Calculated properties

r2SCAN meta-GGA run on tetragonal CdCuRb2F6 [P4/mmm, no. 123] finished: ab-plane hole mass = 7.0 m0, hole effective mass along [001] = 0.98 m0